Computed values

At the PET-OMat-S (machine-learned potential) level, SrMn<sub>2</sub>As<sub>2</sub> [P-3m1, trigonal] (+2% biaxial strain parallel to (0001)) (remark: not the ground state) shows a total energy per atom referenced to zero strain of 3.616 meV/atom and a mean in-plane normal stress in the tension-positive convention of 1.346 GPa.
At the GFN1-xTB (tight binding) level, Ga3AlPAs3 [Amm2] (+1.6% uniaxial strain along [010]) shows a total energy per atom referenced to zero strain of 1.313 meV/atom and a σ<sub>uniaxial</sub> (tensile > 0) of 1.153 GPa.
According to DFT-PBEsol, Sc<sub>2</sub>Au<sub>2</sub>O<sub>3</sub>Se<sub>3</sub> [C2, monoclinic] (uniaxially strained by -1% along [100]) has a total energy per atom referenced to zero strain of 0.714 meV/atom and a σ<sub>uniaxial</sub> (tensile > 0) of -1.297 GPa.
At the SevenNet-l3i5 (machine-learned potential) level, Sr<sub>2</sub>AlTaO<sub>6</sub> [P4/mmm, tetragonal] (+1.5% biaxial strain parallel to (001)) shows a total energy per atom referenced to zero strain of 5.892 meV/atom and a mean in-plane normal stress in the tension-positive convention of 4.990 GPa.
At the PET-OMat-S (machine-learned potential) level, PtNiTe<sub>2</sub> [P-3m1, trigonal] (uniaxially strained by -0.75% along [1-100]) shows a total energy per atom referenced to zero strain of 0.232 meV/atom and a σ<sub>uniaxial</sub> (tensile > 0) of -0.524 GPa.
According to PET-OMAD-S+D3(BJ) (machine-learned potential), WS2 [P63/mmc] (+2% uniaxial strain along [11-20], other dimensions held) has a total energy per atom referenced to zero strain of 5.157 meV/atom and a σ<sub>uniaxial</sub> (tensile > 0) of 4.964 GPa.
According to AM05, LaLuO3 [P3m1] (-0.8% uniaxial strain along [0001]) has a total energy per atom referenced to zero strain of 0.328 meV/atom and a σ<sub>uniaxial</sub> (tensile > 0) of -0.876 GPa.
According to CHGNet 0.3.0 (machine-learned potential), PbB2GeO6 [R-3] (-1% biaxial strain in the (0001) plane) has a total energy per atom referenced to zero strain of 1.780 meV/atom and a mean in-plane normal stress in the tension-positive convention of -2.384 GPa.
According to PET-OMAD-S+D3(BJ) (machine-learned potential), MgZn2O3 [P3m1] (-1% uniaxial strain along [1-100]) has a total energy per atom referenced to zero strain of 0.403 meV/atom and a σ<sub>uniaxial</sub> (tensile > 0) of -1.100 GPa.
At the DFT (r2SCAN) level, bct Sn [I4/mmm] (+1.2% biaxial strain in the (110) plane) (remark: doubtful) shows a total energy per atom referenced to zero strain of 0.946 meV/atom.
At the PET-OMat-S (machine-learned potential) level, Na<sub>2</sub>MgSe<sub>2</sub> [Ibam, orthorhombic] (uniaxially strained by +2.4% along [001]) shows a total energy per atom referenced to zero strain of 1.119 meV/atom and a σ<sub>uniaxial</sub> (tensile > 0) of 0.574 GPa.
According to CHGNet 0.3.0+D3(BJ) (machine-learned potential), TaNbO<sub>5</sub> [Pm, monoclinic] ([001] axis strained by +1.5%, remaining dimensions unchanged) (remark: doubtful) has a total energy per atom referenced to zero strain of 2.728 meV/atom and a σ<sub>uniaxial</sub> (tensile > 0) of 4.151 GPa.
According to PET-OMat-S (machine-learned potential), ZnS [P6<sub>3</sub>mc, hexagonal] (-1% biaxial strain parallel to (0001)) has a total energy per atom referenced to zero strain of 1.893 meV/atom and a mean in-plane normal stress in the tension-positive convention of -1.522 GPa.
At the PET-OMat-S (machine-learned potential) level, MgCdZn<sub>2</sub>O<sub>4</sub> [Pm, monoclinic] (+1% biaxial strain parallel to (100)) shows a total energy per atom referenced to zero strain of 0.791 meV/atom and a mean in-plane normal stress in the tension-positive convention of 0.919 GPa.
At the spline MEAM (force field) level, face-centered cubic Ti (uniaxially strained by -0.8% along [110]) shows a total energy per atom referenced to zero strain of 0.403 meV/atom and a σ<sub>uniaxial</sub> (tensile > 0) of -0.924 GPa.
At the PET-OMAD-S (machine-learned potential) level, SnSiO4 [Cmmm] (+1% biaxial strain in the (001) plane, other dimensions held) shows a total energy per atom referenced to zero strain of 3.117 meV/atom and a mean in-plane normal stress in the tension-positive convention of 4.859 GPa.
According to DFT-PBE, zinc-blende InAs [F-43m] (+2% uniaxial strain along [111], other dimensions held) has a total energy per atom referenced to zero strain of 3.373 meV/atom and a σ<sub>uniaxial</sub> (tensile > 0) of 1.785 GPa.
According to MACE-MPA-0 (machine-learned potential), brunogeierite (GeFe<sub>2</sub>O<sub>4</sub>) (+1.2% biaxial strain parallel to (110)) has a total energy per atom referenced to zero strain of 2.141 meV/atom and a mean in-plane normal stress in the tension-positive convention of 2.568 GPa.
According to DFT-PBEsol, anatase TiO<sub>2</sub> (uniaxially strained by +0.5% along [110]) has a total energy per atom referenced to zero strain of 0.147 meV/atom and a σ<sub>uniaxial</sub> (tensile > 0) of 0.833 GPa.
At the PET-OMat-S (machine-learned potential) level, CuCo2AlO4 [C2/m] (-1% biaxial strain in the (001) plane) shows a total energy per atom referenced to zero strain of 2.309 meV/atom and a mean in-plane normal stress in the tension-positive convention of -3.615 GPa.
According to PBE+D3, B1 NaF (+1.5% shear deformation between [001] and [110]) has a total energy per atom referenced to zero strain of 0.199 meV/atom and a shear stress σ<sub>s</sub> of 0.366 GPa.
According to PET-OMat-S (machine-learned potential), HfTi<sub>3</sub>Si<sub>4</sub> [Pm, monoclinic] (-0.5% biaxial strain parallel to (001)) has a total energy per atom referenced to zero strain of 0.653 meV/atom and a mean in-plane normal stress in the tension-positive convention of -1.354 GPa.
According to rVV10, InGa3Te4 [P3m1] (-1.5% uniaxial strain along [1-100]) has a total energy per atom referenced to zero strain of 1.203 meV/atom and a σ<sub>uniaxial</sub> (tensile > 0) of -0.784 GPa.
According to PET-OMat-S (machine-learned potential), Ag2ZnGeS4 [I-4, tetragonal] (-1.5% equibiaxial strain in (001)) has a total energy per atom referenced to zero strain of 1.914 meV/atom and a mean in-plane normal stress in the tension-positive convention of -0.912 GPa.
According to GFN1-xTB (tight binding), In<sub>3</sub>P<sub>2</sub>As [Cm, monoclinic] ((001) plane strained biaxially by -3%, remaining dimensions unchanged) has a total energy per atom referenced to zero strain of 23.14 meV/atom and a mean in-plane normal stress in the tension-positive convention of -4.817 GPa.
At the GFN1-xTB (tight binding) level, SnSiGe<sub>2</sub> [P3m1, trigonal] ((0001) plane strained biaxially by +1.6%, remaining dimensions unchanged) shows a total energy per atom referenced to zero strain of 5.588 meV/atom and a mean in-plane normal stress in the tension-positive convention of 2.100 GPa.
At the CHGNet 0.3.0 (machine-learned potential) level, TaGe<sub>2</sub> [P6<sub>2</sub>22, hexagonal] (+0.75% biaxial strain parallel to (0001)) shows a total energy per atom referenced to zero strain of 1.201 meV/atom and a mean in-plane normal stress in the tension-positive convention of 1.441 GPa.
According to DFT-PBE, ZrTiO<sub>4</sub> [Pmn2<sub>1</sub>, orthorhombic] (uniaxially strained by +1% along [100]) has a total energy per atom referenced to zero strain of 0.808 meV/atom and a σ<sub>uniaxial</sub> (tensile > 0) of 1.399 GPa.
According to MACE-MPA-0 (machine-learned potential), Fe<sub>3</sub>CoPdNi [Amm2, orthorhombic] ([001] axis strained by +1.5%, remaining dimensions unchanged) has a total energy per atom referenced to zero strain of 1.494 meV/atom and a σ<sub>uniaxial</sub> (tensile > 0) of 2.558 GPa.
According to GFN1-xTB (tight binding), HfTi3N4 [Cmmm] (+2% biaxial strain in the (001) plane) has a total energy per atom referenced to zero strain of 9.842 meV/atom and a mean in-plane normal stress in the tension-positive convention of 7.592 GPa.
At the DFT (r2SCAN) level, WMoN<sub>2</sub> [P6<sub>3</sub>/mmc, hexagonal] (+3% biaxial strain parallel to (0001)) (remark: doubtful) shows a total energy per atom referenced to zero strain of 39.60 meV/atom.
At the AM05 level, Ge<sub>2</sub>Si [C2/m, monoclinic] (+1% biaxial strain parallel to (001)) shows a total energy per atom referenced to zero strain of 2.130 meV/atom and a mean in-plane normal stress in the tension-positive convention of 1.532 GPa.